Calculated properties

DFT-r2SCAN gives La2PdAu (Amm2, no. 38) a states at Fermi level with spin-orbit coupling of 0.89 per eV per atom. DFT-r2SCAN gives Mg2Ni3Sn (P6_3/mmc, no. 194) a states at Fermi level with spin-orbit coupling of 0.44 per eV per atom. DFT-r2SCAN gives La2Rh2Sn (Immm, no. 71) a states at Fermi level with spin-orbit coupling of 0.83 per eV per atom. DFT-r2SCAN predicts that Sc2HfRu3 (P-3m1, no. 164) has a states at Fermi level with spin-orbit coupling of 0.56 per eV per atom and a cohesive energy with spin-orbit coupling of 6.09 eV/atom. DFT-r2SCAN gives Y4NiPt3 (Pm, no. 6) a states at Fermi level with spin-orbit coupling of 0.61 per eV per atom and a cohesive energy with spin-orbit coupling of 5.63 eV/atom. DFT-r2SCAN predicts that VWP2 (Pmc2_1, no. 26) has a states at Fermi level with spin-orbit coupling of 0.50 per eV per atom and a cohesive energy with spin-orbit coupling of 5.39 eV/atom. DFT-r2SCAN gives CaYRh4Sn2 (P-6m2, no. 187) a states at Fermi level with spin-orbit coupling of 0.61 per eV per atom. DFT-r2SCAN gives Pd12CuSn3 (P4/mmm) a states at Fermi level with spin-orbit coupling of 0.75 per eV per atom. DFT-r2SCAN predicts that FePd12Pt3 (P4/mmm, no. 123) has a states at Fermi level with spin-orbit coupling of 1.20 per eV per atom. DFT-r2SCAN predicts that V3SnN (Cmcm) has a states at Fermi level with spin-orbit coupling of 0.48 per eV per atom. r2SCAN+rVV10 predicts that CsRb2HfBr8 (P2/m, no. 10) has a states at Fermi level with spin-orbit coupling of 0.05 per eV per atom. DFT-r2SCAN predicts that YAu8In2 (C2/m, no. 12) has a states at Fermi level with spin-orbit coupling of 0.28 per eV per atom. DFT-r2SCAN predicts that BaPdPt (Imma, no. 74) has a states at Fermi level with spin-orbit coupling of 0.26 per eV per atom. DFT-r2SCAN gives Zr3Ta2Ga3 (P63/mcm) a states at Fermi level with spin-orbit coupling of 0.38 per eV per atom. DFT-r2SCAN gives CaIr2Ga2 (I4/mmm, no. 139) a states at Fermi level with spin-orbit coupling of 0.34 per eV per atom. r2SCAN+rVV10 predicts that ordered Hg0.5Cd0.5F (R-3m, no. 166) has a states at Fermi level with spin-orbit coupling of 0.09 per eV per atom.